crystal & symmetry & theory & result & expt. \\
\hline
T2 phase B$_{2}$SiW$_{5}$ & - & r2SCAN, from the optical spectrum & Drude plasma frequency 5.22 eV & - \\
calcite-type CO$_{3}$Zn & - & a calculation of effective masses (r2SCAN on HSE06's structure, without spin-orbit coupling) & abs(E$_{v}$↑ − E$_{v}$↓) 0.00 eV & - \\
Ba$_{6}$Pd$_{2}$Si & P-62m & DFT-PBEsol & mean atomic volume 34.7 A^3/atom & - \\
C$_{2}$CdN$_{2}$S$_{2}$ & P2$_{1}$/c & TASK & theoretical difference between the minimum direct gap and the fundamental gap with the TASK functional 0.32 eV & - \\
AtBrI$_{6}$Rb$_{2}$ & P1 & r2SCAN+rVV10 & mean atomic volume 44.2 A^3/atom & - \\
PtS & P42/mmc & a calculation of effective masses (r2SCAN on HSE06's structure, without spin-orbit coupling) & m$_{h}$* along the lightest direction 0.63 m₀; hole effective mass in the heaviest direction 2.91 m₀; VB1–VB2 splitting at the VBM 0.00 eV; smallest splitting between the lowest and next conduction bands near the conduction band minimum 0.85 eV; closest approach in energy of the top valence band to the next lower band around the VBM 0.00 eV & - \\
CuGa$_{3}$O$_{5}$ & P-6m2 & DFT (r2SCAN) & density 6.10 g/cm³; energy of cohesion 4.72 eV per atom & - \\
CsAuSe4 & C2/m & r2SCAN+rVV10 & mean atomic volume 30.2 A^3/atom & - \\
CoCu$_{2}$Li$_{2}$O$_{5}$ & C2/m & DFT-PBEsol & net magnetization 0.00 μ_B/atom & - \\
Cl$_{2}$InOSc & Cmcm & hybrid DFT (HSE06) & theoretical E$_{g}$^dir 3.29 eV & - \\
BaLuTe$_{2}$ & R-3m & DFT (r2SCAN) & decomposition energy ΔE$_{d}$ (compound minus competing phases) 54 meV/atom; total DOS at the Fermi energy 0.44 per eV per atom & - \\
BrInSe & C2/m & r2SCAN+rVV10 & density 5.40 g/cm³; decomposition energy ΔE$_{d}$ (compound minus competing phases) 28 meV/atom; energy of cohesion 3.10 eV per atom & BrInSe (CdCl2 type, R-3m): density 5.11 g/cm³ (experimental density, not X-ray) \\
CLiNO & R3m & r2SCAN, of the electrons alone, at long wavelengths & refractive index n 1.564; birefringence 0.303 & - \\
MgNaO$_{4}$P & P2$_{1}$ & hybrid DFT (HSE06) & theoretical E$_{g}$^dir 6.40 eV & - \\
HfRb$_{2}$Se$_{3}$ & C2/m & r2SCAN+rVV10 & mean atomic volume 30.1 A^3/atom & - \\
O$_{6}$PaPoY & Cmcm & DFT (r2SCAN) & density 8.80 g/cm³; decomposition energy ΔE$_{d}$ (compound minus competing phases) 28 meV/atom; energy of cohesion 6.32 eV per atom & - \\
PdPt2S6 & P3m1 & Slack's formula on r2SCAN+rVV10's elastic constants & lattice thermal conductivity estimated with the Slack equation at 300 K 2.8 W m-1 K-1 & - \\
AlO$_{4}$W & C2/m & hybrid DFT (HSE06) & theoretical E$_{gap}$ 2.35 eV & - \\
CdF$_{3}$Na & Pnma & DFT (r2SCAN) & theoretical E$_{gap}$ 4.00 eV & - \\
NaSb & P4/mmm & r2SCAN+rVV10 & density 4.76 g/cm³; energy of cohesion 2.37 eV per atom; total DOS at the Fermi energy 0.285 per eV per atom & NaSb (monoclinic, P21/c): density 4.03 g/cm³ (calculated density) \\
α-CdO$_{4}$S & - & DFT (r2SCAN) & ΔE$_{f}$ -1.53 eV per atom & formation enthalpy -222.5 kcal/mol, or -1.608 eV/atom (298 K) \\
As$_{2}$K$_{2}$Sn & Ibam & r2SCAN+rVV10 & mean atomic volume 33.1 A^3/atom & - \\
MgPtI6 & P312 & optB86b-vdW & net magnetization 0.00 μ_B/atom & - \\
Ba$_{2}$HPdRh$_{3}$ & R3m & DFT (r2SCAN) & net magnetization 0.00 μ_B/atom & - \\